DFT results

amorphous Al2O3 with 7.2 OH/nm², MoO2Cl2 adsorbed on a full inhibitor layer of pivalic acid (bound by tBuCOOH + OH* → C5H9O2* + H2O; 3.6 per nm²), cell footprint 1.11 nm², gas pressure set to 10 Pa
functional: transition-state theory on rev-vdW-DF2//r²SCAN+rVV10
remark: not checked against measurements; one patch of a glass that a learned potential made; the slab has a lower form; with estimated vibrations
log10(equilibrium coverage) of the molecularly adsorbed species at 400 °C, as a fraction of sites and with reactions neglected: -11.3

amorphous Si3N4 with 4.3 NH2 and 4.3 NH per nm², bis(ethylcyclopentadienyl)ruthenium adsorbed on a full inhibitor layer of CF3COOH (bound by CF3COOH + NH2* → C2O2F3* + NH3; 3.4 per nm²), 1.16 nm² cell, gas at 10 Pa
functional: transition-state theory on r²SCAN+rVV10
remark: not checked against measurements; one patch of a glass that a learned potential made; the slab has a lower form; with estimated vibrations
log10(equilibrium coverage) of the molecularly adsorbed species at 250 °C, as a fraction of sites and with reactions neglected: -7.6

amorphous HfO2 with 6.7 OH/nm², hexafluoroacetylacetone (enol) adsorbed, cell footprint 1.19 nm², gas pressure set to 10 Pa
functional: transition-state theory on r²SCAN+rVV10
remark: not checked against measurements; one patch of a glass that a learned potential made
log10(equilibrium coverage) of the molecularly adsorbed species at 250 °C, as a fraction of sites and with reactions neglected: -3.4

alpha-cristobalite SiO2(101) with 4.9 surface hydroxyls per nm² present as single silanols, MoO2Cl2 adsorbed on a full inhibitor layer of (dimethylamino)trimethylsilane (bound by SiMe3(NMe2) + H* → SiC3H9* + C2H7N; 2.5 per nm²), less one molecule per cell,, cell footprint 1.63 nm², gas pressure set to 10 Pa
functional: transition-state theory on optB88-vdW//r²SCAN+rVV10
remark: not checked against measurements; with estimated vibrations
log10(equilibrium coverage) of the molecularly adsorbed species at 400 °C, as a fraction of sites and with reactions neglected: -8.0

bare W(110) surface, (cyclopentadienyl)tris(dimethylamido)hafnium adsorbed on a full inhibitor layer of pyrrole (bound by pyrrole → C4H4N* + ½ H2; 4.7 per nm²), less one molecule per cell,, cell footprint 1.48 nm², gas pressure set to 10 Pa
functional: transition-state theory on optB88-vdW//r²SCAN+rVV10
remark: not checked against measurements; with estimated vibrations
log10(equilibrium coverage) of the molecularly adsorbed species at 250 °C, as a fraction of sites and with reactions neglected: -3.4

bare Ru(0001) surface, pentakis(dimethylamido)tantalum adsorbed on a full inhibitor layer of acetylacetone (enol) (bound by Hacac → C5H7O2* + ½ H2; 2.5 per nm²), cell footprint 1.57 nm², gas pressure set to 10 Pa
functional: transition-state theory on rev-vdW-DF2//r²SCAN+rVV10
remark: not checked against measurements; with estimated vibrations
log10(equilibrium coverage) of the molecularly adsorbed species at 250 °C, as a fraction of sites and with reactions neglected: -7.9

pristine TiN(100), MoCl5 adsorbed on a full inhibitor layer of benzenethiol (bound by PhSH → C6H5S* + ½ H2; 2.8 per nm²), cell footprint 1.78 nm², gas pressure set to 10 Pa
functional: transition-state theory on rev-vdW-DF2//r²SCAN+rVV10
remark: not checked against measurements; with estimated vibrations
log10(equilibrium coverage) of the molecularly adsorbed species at 400 °C, as a fraction of sites and with reactions neglected: 0.0

bare Cu(111) surface, RuO4 adsorbed on a full inhibitor layer of HCOOH (bound by HCOOH → CHO2* + ½ H2; 6.7 per nm²), cell footprint 1.48 nm², gas pressure set to 10 Pa
functional: transition-state theory on r²SCAN+rVV10
remark: not checked against measurements; the inhibitors move aside, over an unknown barrier; with estimated vibrations
log10(equilibrium coverage) of the molecularly adsorbed species at 250 °C, as a fraction of sites and with reactions neglected: 0.0